First-principles data

formula, space group, functional, remark, result, experiment
ZrMnNi, "Amm2, #38", DFT (r2SCAN), -, largest atomic magnetic moment 3.29 μB; saturation magnetisation μ_0M_s 0.66 T; spin polarization ratio at the Fermi energy (absolute value) 12 %; energy of the lowest non-ferromagnetic order relative to the ferromagnetic state 22 meV per magnetic atom, -
Y2Fe17C2, "C2/m, #12", DFT (r2SCAN), -, largest atomic magnetic moment 2.96 μB; saturation magnetisation μ_0M_s 1.81 T; spin polarization ratio at the Fermi energy (absolute value) 19 %; energy of the lowest non-ferromagnetic order relative to the ferromagnetic state 57 meV per magnetic atom, -
zirconium(III) chloride (ZrCl3), "C2/m, #12", r2SCAN+rVV10, -, largest atomic magnetic moment 0.25 μB; saturation magnetisation μ_0M_s 0.00 T, -
Ga7Al24WN32, "P1, #1", DFT (r2SCAN), the magnetic order is undecided, largest atomic magnetic moment 0.97 μB; saturation magnetisation μ_0M_s 0.05 T; energy of the lowest non-ferromagnetic order relative to the ferromagnetic state 0.0 meV per magnetic atom, -
perovskite CaTcO3, -, DFT (r2SCAN), -, largest atomic magnetic moment 1.53 μB; saturation magnetisation μ_0M_s 0.00 T; energy of the lowest non-ferromagnetic order relative to the ferromagnetic state -240 meV per magnetic atom, -
Li2MnN2, "Ibam, #72", DFT (r2SCAN), -, largest atomic magnetic moment 1.55 μB; saturation magnetisation μ_0M_s 0.00 T, -
Mn2Ni5Ge, "P4/mmm, #123", DFT (r2SCAN), -, largest atomic magnetic moment 3.72 μB; saturation magnetisation μ_0M_s 1.32 T; spin polarization ratio at the Fermi energy (absolute value) 35 %; energy of the lowest non-ferromagnetic order relative to the ferromagnetic state 56 meV per magnetic atom, -
ordered Fe7Ga0.5Al0.5, "Cmmm, #65", DFT (r2SCAN), -, largest atomic magnetic moment 2.85 μB; saturation magnetisation μ_0M_s 2.20 T; spin polarization ratio at the Fermi energy (absolute value) 38 %; energy of the lowest non-ferromagnetic order relative to the ferromagnetic state 53 meV per magnetic atom, -
CaCu5-type YbNi5, -, DFT (r2SCAN), the magnetic order is undecided, largest atomic magnetic moment 0.58 μB; saturation magnetisation μ_0M_s 0.41 T; spin polarization ratio at the Fermi energy (absolute value) 79 %; energy of the lowest non-ferromagnetic order relative to the ferromagnetic state 2 meV per magnetic atom, "saturation moment per atom 0.6 μB (CaCu5 type, along c, saturation moment per rare earth ion, Ni non-magnetic)"
YMgCo2Ni2, "Imm2, #44", r2SCAN+rVV10, -, largest atomic magnetic moment 1.62 μB; saturation magnetisation μ_0M_s 0.46 T; spin polarization ratio at the Fermi energy (absolute value) 13 %; energy of the lowest non-ferromagnetic order relative to the ferromagnetic state 33 meV per magnetic atom, -
Co2Ni4Cu, "R-3m, #166", DFT (r2SCAN), the magnetic order is undecided, largest atomic magnetic moment 2.00 μB; saturation magnetisation μ_0M_s 1.01 T; spin polarization ratio at the Fermi energy (absolute value) 69 %; energy of the lowest non-ferromagnetic order relative to the ferromagnetic state 1 meV per magnetic atom, -
MnPd7, Fm-3m, DFT (r2SCAN), -, largest atomic magnetic moment 4.27 μB; saturation magnetisation μ_0M_s 0.63 T; spin polarization ratio at the Fermi energy (absolute value) 57 %; energy of the lowest non-ferromagnetic order relative to the ferromagnetic state 28 meV per magnetic atom, -
orthorhombic SrIrO3, -, DFT (r2SCAN), -, largest atomic magnetic moment 0.46 μB; saturation magnetisation μ_0M_s 0.19 T; spin polarization ratio at the Fermi energy (absolute value) 87 %; energy of the lowest non-ferromagnetic order relative to the ferromagnetic state 18 meV per magnetic atom, -
Bi24OsTe23Se24, Cm, r2SCAN+rVV10, the magnetic order is undecided, largest atomic magnetic moment 0.42 μB; saturation magnetisation μ_0M_s 0.00 T; spin polarization ratio at the Fermi energy (absolute value) 14 %; energy of the lowest non-ferromagnetic order relative to the ferromagnetic state 1 meV per magnetic atom, -
Sr24Ca7PdO32, "R3m, #160", PBE0, the magnetic order is undecided, largest atomic magnetic moment 1.17 μB; saturation magnetisation μ_0M_s 0.02 T, -
CeAu2Al2, P4/nmm, DFT (r2SCAN), -, largest atomic magnetic moment 1.00 μB; saturation magnetisation μ_0M_s 0.00 T; spin polarization ratio at the Fermi energy (absolute value) 0.00 %; energy of the lowest non-ferromagnetic order relative to the ferromagnetic state -12 meV per magnetic atom, -